| Compound | Symmetry | Theory | Reflectance at 450 nm [%] | Reflectance at 550 nm [%] | Reflectance at 633 nm [%] | Reflectance at 650 nm [%] |
|---|---|---|---|---|---|---|
| Y3Ag | Pnma | r²SCAN | 56 | 57 | 57 | 57 |
| hexagonal CaCu<sub>2</sub>Ge | P6<sub>3</sub>/mmc, No. 194 | r²SCAN | 40 | 50 | 59 | 60 |